First-principles data

With rev-vdW-DF2, we obtain for the elementary step *MoCl4 + *AlH2 → *AlH2Cl + *MoCl3 on the Mo(110) surface (remark: this method missed its lab check; only an estimate, as no saddle converged) an Ea relative to separately adsorbed reactants of 0.68 eV.

Calculations on the reaction Ru(EtCp)(dmpd)* + H* → Ru(EtCp)* + Hdmpd* on Ru(10-11) (Hdmpd: 2,4-dimethyl-1,3-pentadiene, dmpd: 2,4-dimethylpentadienyl) with RPBE//rev-vdW-DF2 (remark: the path may rise further; only an estimate, as no saddle converged) yield an Ea relative to separately adsorbed reactants of 0.95 eV.

Calculations on the reaction TaHI4* + H* → TaI4* + H2* on Al-terminated Al3Ta(110) with optB88-vdW//rev-vdW-DF2 (remark: the same calculation in rev-vdW-DF2 missed its lab check) yield an Ea relative to separately adsorbed reactants of 1.18 eV.

With r2SCAN+rVV10//rev-vdW-DF2, we obtain for the reaction Si2H6* + F* → SiH3SiH2* + HF* on Si-terminated C54-TiSi2(111) (remark: the same calculation in rev-vdW-DF2 missed its lab check) an Ea relative to separately adsorbed reactants of 1.80 eV.

Calculations on the CoCl2* + SiCl3* → CoCl* + SiCl4* step on the (111) surface of CoSi2 with Si termination with optB88-vdW//rev-vdW-DF2 (remark: the same calculation in rev-vdW-DF2 missed its lab check; further bonds break past the saddle) yield an Ea relative to separately adsorbed reactants of 1.05 eV.

Calculations on the reaction RhCp(CO)2* + O* → Rh(CO)2* + cyclo[CH(O)CHCHCHCH]* on Rh(111) with optB88-vdW//rev-vdW-DF2 (remark: the same calculation in rev-vdW-DF2 missed its lab check; only an estimate, as no saddle converged) yield an Ea relative to separately adsorbed reactants of 1.97 eV.

With optB88-vdW//rev-vdW-DF2, we obtain for the elementary step Al(C2H5)3F* + TiF3* → Al(C2H5)2F* + Ti(C2H5)F3* on the Al-terminated (110) surface of γ-TiAl (remark: the same calculation in rev-vdW-DF2 missed its lab check; a lower minimum lies just before the saddle) an Ea relative to separately adsorbed reactants of 0.66 eV.

With RPBE//rev-vdW-DF2, we obtain for *CHCH(O)CHC + *O → *CCHCH(C)O + *OH on Ir(111) (remark: a much lower path may exist) an Ea relative to separately adsorbed reactants of 1.45 eV.

Calculations on the Al(CH3)3Br* + TiBr3* → Al(CH3)2Br* + Ti(CH3)Br3* step on the (110) surface of Al3Ti with Al termination with rev-vdW-DF2 (remark: this method missed its lab check; the program warned about an electronic state; close to its periodic image, so may depend on the cell's size; the saddle is only one stage's, and another may be higher; DFT didn't follow the whole path) yield an Ea relative to separately adsorbed reactants of 0.17 eV.

With RPBE//rev-vdW-DF2, we obtain for the reaction H2* + Br* → HBr* + H* on Si-terminated hexagonal MoSi2(10-11) (remark: the surface itself rearranges; DFT didn't follow the whole path) an Ea relative to separately adsorbed reactants of 1.32 eV.

Calculations on the elementary step RhCl3* + AlCl2* → AlCl3* + RhCl2* on Al/Rh-terminated RhAl(110) with rev-vdW-DF2 (remark: this method missed its lab check; the path may rise further; only an estimate, as no saddle converged) yield an Ea relative to separately adsorbed reactants of 0.36 eV.

Calculations on the abstraction of one CH3CH(CH2)CH3 ligand from Al(CH3CH(CH2)CH3)3Br* by ScBr2* to yield Al(CH3CH(CH2)CH3)2Br* and Sc(CH3CH(CH2)CH3)Br2* on Al/Sc-terminated Al3Sc(111) with RPBE//rev-vdW-DF2 (remark: the saddle is only one stage's, and another may be higher; DFT didn't follow the whole path) yield an Ea relative to separately adsorbed reactants of 0.23 eV.

Calculations on *CH3C(CH3)N + *O → *CH3C(CH2)N + *OH on Ni(111) with rev-vdW-DF2 (remark: this method missed its lab check) yield an Ea relative to separately adsorbed reactants of 0.99 eV.

Calculations on the reaction CH3C(CH3)O* + O* → CH3C(CH2)O* + OH* on Cu(111) with rev-vdW-DF2 (remark: this method missed its lab check; a lower minimum lies just before the saddle) yield an Ea relative to separately adsorbed reactants of 0.10 eV.

With rev-vdW-DF2, we obtain for the Ti(NH)Br + H → Ti(NH) + HBr reaction with all species adsorbed on N/Ti-terminated TiN(100) (remark: this method missed its lab check; freeing the products takes more than this barrier; only an estimate, as no saddle converged; a reactant or product has no intact minimum) an Ea relative to separately adsorbed reactants of 2.68 eV.

Calculations on the reaction of adsorbed SiI with adsorbed H to give adsorbed HI and adsorbed Si on the (100) surface of CoSi terminated by both Co and Si with optB88-vdW//rev-vdW-DF2 (remark: the same calculation in rev-vdW-DF2 missed its lab check; the saddle is mainly another motion than the bond's breaking; the top lies below the separated reactants or products) yield an Ea relative to separately adsorbed reactants of 1.15 eV.

With RPBE//rev-vdW-DF2, we obtain for the reaction of W(CH3)* with H* forming W* and CH4* on W(110) (remark: only an estimate, as no saddle converged) an Ea relative to separately adsorbed reactants of 0.88 eV.

With optB88-vdW//rev-vdW-DF2, we obtain for the reaction of adsorbed Ta(NH2)F3 with adsorbed H to form adsorbed Ta(NH2)F2 and HF on the N-terminated (10-11) surface of ε-TaN (remark: the same calculation in rev-vdW-DF2 missed its lab check; freeing the products takes more than this barrier; a reactant or product has no intact minimum) an Ea relative to separately adsorbed reactants of 2.75 eV.

Calculations on NH_ads + O_ads -> OH_ads + N_ads on RuAl(100) (Al-terminated) with RPBE//rev-vdW-DF2 (remark: a lower minimum lies just before the saddle) yield an Ea relative to separately adsorbed reactants of 0.72 eV.